Calculated properties

We ran transition-state theory on rev-vdW-DF2//r²SCAN+rVV10 on tetrakis(dimethylamido)titanium adsorbed on amorphous TiO2 with 4.1 OH per nm² (1.46 nm² cell, gas at 10 Pa) (remark: not checked against measurements; one patch of a glass that a learned potential made) and found that its log10 of the equilibrium fractional coverage by the intact molecule, ignoring reactions (250 °C) is -7.7.
When H interstitial close to the Si(111)/SiO₂ interface (distance to interface 2 = 0.1 Å, in a-SiO₂, CN(Si) = 2 at q = +1, CN(Si) = 1 at q = -1) is calculated with HSE06 (remark: one site in one model; this method missed its lab check), the effective correlation energy U (charge 0) is -0.08 eV.
When NaSn₅ (P4̄2₁m, tetragonal) (r2SCAN-relaxed structure) is calculated with r²SCAN+SOC + Boltzmann transport with a constant mean free path (remark: not checked against measurements), the transverse orbital magnetoresistance Δρ/ρ (averaged over three axes, with field times mean free path at 100 T nm) is 3.4 %, the transverse orbital magnetoresistance Δρ/ρ (averaged over three axes, with field times mean free path at 1000 T nm) is 130 %, the longitudinal orbital magnetoresistance Δρ/ρ (averaged over three axes, with field times mean free path at 100 T nm) is 0.97 % and the longitudinal orbital magnetoresistance Δρ/ρ (averaged over three axes, with field times mean free path at 1000 T nm) is 13 %.
When a single Ti atom on free-standing graphene with a divacancy, 4 rim atoms replaced by N and O in turn is calculated with rev-vdW-DF2 on r²SCAN+rVV10 geometries (remark: the same calculation in r2SCAN+rVV10 missed its lab check), the binding energy (at its deepest site, against the free atom, positive if bound) is 5.15 eV, the energy relative to the free atom (at the transition state for passing through) is -4.79 eV, the energy relative to an adatom on the pristine sheet (at its deepest site) is -3.39 eV and the energy relative to an adatom on the pristine sheet (at the transition state for passing through) is -3.02 eV.
When the reaction O-HfBr3* + H → O-HfBr2* + HBr (ligand's removal by a hydrogen atom; following O-H* + HfBr4 → O-HfBr3* + HBr; the grafted Hf is bonded to one O and one OH of the surface) on α-cristobalite SiO2(101) with 4.9 single silanols per nm² (1.63 nm² cell) is calculated with rev-vdW-DF2//r²SCAN+rVV10 (remark: not checked against measurements; a lower path may exist), the activation barrier (from the adsorbed state) is 0.44 eV, the transition-state energy (relative to the separated reactants) is 0.34 eV, the reverse barrier (from the adsorbed products) is 0.13 eV and the overall barrier (largest rise from any state to a later one, desorption included) is 0.65 eV.
When the reaction MoF6 → MoF5* + F* at a full inhibitor layer of acetic acid (bound by AcOH + NH2* → C2H3O2* + NH3; 4.3 per nm²), less one molecule per cell, on NH₂/NH-terminated amorphous Si₃N₄ (4.3 NH₂/nm², 4.3 NH/nm²) (A = 1.16 nm², P = 10 Pa) is calculated with transition-state theory on r²SCAN+rVV10 (remark: not checked against measurements; its edge-sharing tetrahedra may be unusually reactive; one patch of a glass that a learned potential made; the slab has a lower form; with estimated vibrations), the Arrhenius activation energy of the reaction from the adsorbed state (400 °C) is 0.60 eV, the log10 of the prefactor of the reaction from the adsorbed state in s⁻¹ (400 °C) is 12.8, the log10 of the rate constant of the reaction from the adsorbed state in s⁻¹ (400 °C) is 8.2, the log10 of the reverse rate constant in s⁻¹ (400 °C) is 5.9 and the log10 of the forward rate per site in s⁻¹, ignoring the reverse reaction (400 °C) is 1.7.
We ran HSE06 on r²SCAN geometries on an In atom (bonded to 5 O and 1 H; to 5 O without the defect; 2.26 Å from the defect) at interstitial H (charge -1; as H on metal; nearest metals In at 1.8 Å, In at 2.3 Å, In at 2.5 Å, In at 2.5 Å and In at 3.2 Å) in amorphous In2O3 (remark: such values missed their lab check, which had only other elements; a learned potential made the glass; usually not the lowest form at this charge) and found that its quadrupole coupling C_Q of ¹¹⁵In is 294 MHz.
When the band of the torsion of OH bonded to Hf (mixed with the Hf-O stretch of OH bonded to Hf; 4 modes per cell) at the reacting site before the step O-H* + HfI4 → O-HfI3* + HI on hydroxyl-terminated monoclinic HfO₂(1̄11) with 2.3 terminal and 2.3 bridged OH per nm² (supercell cross-section 1.3 nm²) is calculated with rev-vdW-DF2 (remark: such values missed their lab check in r2SCAN+rVV10; less sure, as it couples to atoms that were held), the harmonic wavenumber (intensity-weighted mean) is 521 cm-1.
We ran PBEsol on the band of the antisymmetric Si-O stretch of O bonded to C and Si (mixed with the skeletal bend at Si bonded to C, two O and Si; one mode per cell) at the reacting site after the step Si-H* + Si(nPr)(OMe)3 → Si-Si(nPr)(OMe)2* + MeOH on dimerized Si(100) slab (2×1 reconstruction, one terminal H per dimer atom) (supercell cross-section 1.2 nm²) (remark: the product may have lower forms) and found that its mean length of the stretching bonds is 1.657 Å.
When cyclo[CH2CH2CH2CH2CH2CH2] adsorbed on Ru(10-15) is calculated with detailed balance with unit sticking on rev-vdW-DF2 (remark: this method missed its lab check on binding energies), the log10 of the desorption rate constant in s⁻¹ (200 °C) is 6.9, the log10 of the desorption rate constant in s⁻¹ (300 °C) is 8.4 and the log10 of the desorption rate constant in s⁻¹ (400 °C) is 9.4.
When oxygen vacancy in amorphous In–Ga–Zn–O (In:Ga:Zn = 5:1:3) is calculated with HISS + transition-state theory with r²SCAN prefactors (remark: a learned potential made the glass; not checked against measurements), the standard deviation over samples of the activation energy of the defect's diffusivity (charge +2, 100 to 400 °C) is 0.24 eV.
When atomic Al adsorbed on Al/Ni-terminated NiAl(110) precovered with 12.8 Al per nm² (0.94 nm² cell) is calculated with optB88-vdW//rev-vdW-DF2 (remark: the same calculation in rev-vdW-DF2 missed its lab check on clean surfaces), the formation energy (against Al(s)) is 0.24 eV and the change in adsorption energy from the clean surface (positive if weaker) is 0.12 eV.
We ran r²SCAN-D4//ωB97X-D3(BJ) on the gas-phase dissociation WEtF5 → WF5 + C2H5 (remark: not checked against measurements) and found that its bond dissociation energy at 0 K is 2.06 eV.
When As substituting for Si at the Σ3 (112)[1-10] symmetric tilt grain boundary in fluorite CoSi2 (substituting for Si 1.0 Å from the boundary plane, one solute atom per 1.04 nm²) is calculated with r2SCAN (remark: not checked against measurements), the segregation energy from a substitutional site in bulk CoSi2 (negative if bound) is -0.18 eV.
We ran HSE06 on r²SCAN geometries on a Ga atom (bonded to 4 O at 1.83 to 1.89 Å) (the lower in coupling of 2 such) in amorphous Ga₂O₃ (defect-free, melt-quenched sample 2) (remark: such values missed their lab check; a learned potential made the glass) and found that its quadrupole coupling C_Q of ⁷¹Ga is 12.2 MHz.
We ran transition-state theory on HSE06-D3(BJ)//r²SCAN+rVV10 on the reaction O-H* + Mo(PhEt)2 → O-Mo(PhEt)(PhEt·H)* (Mo(PhEt)2 = bis(ethylbenzene)molybdenum) at a full inhibitor layer of acetic acid (bound by AcOH + OH* → C2H3O2* + H2O; 5.4 per nm²) on a-Al₂O₃ with a surface OH coverage of 7.2 per nm² (A = 1.11 nm², P = 10 Pa) (remark: not checked against measurements; an unconfirmed saddle; one patch of a glass that a learned potential made; the reference layer relaxed to a lower form; the slab has a lower form; with estimated vibrations) and found that its log10 of the rate constant of the reaction from the adsorbed state in s⁻¹ (250 °C) is -37.7.
When Ta(NtBu)(NEt2)3 adsorbed on amorphous InGaZnO4 with 6.9 OH per nm² (molecularly adsorbed at 0.43 per nm²) is calculated with r²SCAN+rVV10 (remark: one small patch, and a learned potential made the glass; the surface is metastable, as it has a lower form; a bond of the surface opens), the deformation energy of the surface is 1.95 eV, the deformation energy of the adsorbate is 2.36 eV, the interaction energy of the deformed adsorbate and surface is -6.00 eV and the nonlocal dispersion term of the adsorption energy is -1.11 eV.
When parallel-stacked bilayer H-MoTe₂ (AbA BcB) (-4% in-plane biaxial strain, sites labeled bottom to top, uppercase for anions and lowercase for cations) is calculated with optB86b-vdW (remark: not checked against measurements), the calculated band gap is 0.67 eV.
When the SiI* + H* → HI* + Si* step on the Si-terminated (101̄2) facet of TaSi₂ is calculated with optB88-vdW//rev-vdW-DF2 (remark: not checked against measurements), the reaction energy (each species adsorbed separately) is 1.25 eV.
When an O atom (neighbours In at 2.11 Å (which has 6 O), In at 2.12 Å (6 O), In at 2.14 Å (5 O), In at 2.32 Å (6 O); 3.54 Å from the defect) at an O vacancy (charge +2; the missing O was bonded to 3 In; nearest metals In at 1.9 Å, In at 2.2 Å, In at 2.6 Å, In at 3.5 Å and In at 3.7 Å) in amorphous In-Ga-Zn-O (In:Ga:Zn = 10:1:1) is calculated with r2SCAN (remark: such values missed their lab check; a learned potential made the glass; the structure isn't a minimum in HSE06; includes a lasting rearrangement of the glass), the quadrupole coupling C_Q of ¹⁷O is 2.23 MHz and the field-gradient asymmetry η is 0.63.
When the H₂S/H-diamond(111) adsorption system (one H per top C atom) (molecularly adsorbed at 1.14 per nm²) is calculated with ωB97M-V//r²SCAN+rVV10 (remark: not checked against measurements), the adsorption energy (negative if bound) is -0.17 eV.
When the reaction of surface-bound HfCl₄ with one hydrogen adatom to yield HfCl₃ and HCl, both adsorbed, on the Si-terminated (210) face of HfSi (b axis shortest, a axis longest) is calculated with harmonic transition-state theory on optB88-vdW//rev-vdW-DF2 (remark: the same calculation in rev-vdW-DF2 missed its lab check on barriers; a reactant or product has no intact minimum), the log10 of the forward rate constant in s⁻¹ (200 °C, per site at unit coverages) is -8.5, the log10 of the forward rate constant in s⁻¹ (300 °C, per site at unit coverages) is -4.5 and the log10 of the forward rate constant in s⁻¹ (400 °C, per site at unit coverages) is -1.7.
We ran PBE0-D3(BJ) on the gas-phase reaction Si(iBu)4 → Si(iBu)3 + iBu and found that its Si-C distance to the leaving ligand in the reactant is 1.893 Å, its total Wiberg-Mayer bond order to the leaving ligand is 0.88, its relaxed force constant of the bond that breaks is 263 N/m, its Bader charge on the leaving ligand in the reactant is -0.70 e and its electronic dissociation energy to unrelaxed fragments is 408 kJ/mol.
When decomposition of surface-bound CH₃NCH to CH₂NCH* and H* on Ru/Si-terminated CsCl-type RuSi (110) is calculated with rev-vdW-DF2, the C-H distance in the transition state (breaking bond) is 1.55 Å, the magnitude of the transition state's imaginary frequency (rigid slab) is 757 cm-1, the net Bader charge on the adsorbate in the transition state is -1.35 e and the zero-point correction to the forward barrier is -0.12 eV.
When MeCHO adsorbed on bare Mo(110) (molecularly adsorbed at 0.89 per nm²) is calculated with r²SCAN+rVV10, the deformation energy of the surface is 0.16 eV, the deformation energy of the adsorbate is 2.81 eV, the interaction energy of the deformed adsorbate and surface is -5.38 eV and the nonlocal dispersion term of the adsorption energy is -0.34 eV.
We ran harmonic transition-state theory on rev-vdW-DF2 on the reaction Al(C2H5)2(Cp)* → Al(C2H5)(Cp)* + C2H5* on Al-terminated γ-TiAl(110) (remark: this method missed its lab check on barriers; no saddle was found on the path) and found that its log10 of the backward rate constant in s⁻¹ (300 °C, per site at unit coverages) is 10.2 and its log10 of the reaction probability per collision from the gas (300 °C) is 0.0.
When w-AlN:Sc with Sc at 33.3% of cation sites ((0001)-oriented film at 0% biaxial strain, single Al₃₂Sc₁₆N₄₈ special quasirandom structure) is calculated with r²SCAN+rVV10, the mean Bader charge of Al is 2.49 e, the mean Bader charge of Sc is 1.88 e and the mean Bader charge of N is -2.29 e.
We ran transition-state theory on rev-vdW-DF2//r²SCAN+rVV10 on H2 adsorbed on Cu2O(100) with 5.6 bridging OH per nm² (a model of copper's native oxide), carrying the product of Ru(EtCp)2 → C14H17Ru* + H* (by C-H scission, and then H2O leaves to the gas, taking the surface's OH with it) (1.43 nm² cell) (remark: not checked against measurements; the precursor's own reaction is doubtful; the reference surface relaxed to a lower form) and found that its log10 of the rate constant of molecular desorption in s⁻¹ (350 °C) is 13.1 and its log10 of the rate constant of molecular desorption in s⁻¹ (450 °C) is 13.0.
When the reaction Si-C + HF → Si-F + H-C of one molecule with one Si-C bond in amorphous Si₄₀C₄₄H₆₀ (SiC:H, [H] = 42 at.%) (site: one bond selected for low TS energy, length: 1.9 Å, attacked Si neighbours: 4 C, leaving C neighbours: 4 Si, angles to the bond at C: 84°, 104°, 136°) is calculated with r²SCAN+rVV10 (remark: the glass is a bond-switching model), the zero-point correction to the energy of the molecule beside the bond before it reacts (relative to the free gas and the empty glass) is 0.05 eV, the zero-point correction to the transition-state energy (relative to the free gas and the empty glass) is -0.01 eV and the zero-point correction to the reaction energy (from the free gas and the empty glass) is 0.13 eV.
We ran PBEsol on substitutional Zr on the Si sublattice paired with a single Si vacancy in Zr₂Si (I4/mcm, tetragonal) (remark: not checked against measurements) and found that its binding energy (positive if they attract) (Si vacancy and Zr on Si's site) is 0.57 eV.
When the oxygen vacancy near the interface between Al₂O₃ and As-terminated In₀.₅Ga₀.₅As(001) (1.0 Å into the amorphous Al2O3 from interface 1, the upper As-terminated (001) face of In0.5Ga0.5As against Al2O3, total charge 0, reaction: the O vacancy + H2 → 2 H on its cations) is calculated with r2SCAN (remark: one path at one site in one model; the products have a lower arrangement; not checked against measurements), the reverse barrier is 1.30 eV and the reaction energy (final less initial state) is -0.78 eV.
When gaseous TaO(OMe)3⁺ (doublet, cation of: trimethoxooxotantalum) is calculated with ωB97X-D3(BJ), the Hirshfeld charge on the Ta atom is 1.05 e, the Hirshfeld charge on the lone O on the central Ta is -0.14 e, the least positive Hirshfeld charge on one methoxo ligand is 0.03 e, the most positive Hirshfeld charge on one methoxo ligand is 0.05 e, the Hirshfeld spin population on the Ta atom is 0.02 and the Hirshfeld spin population on the lone O on the central Ta is 0.90.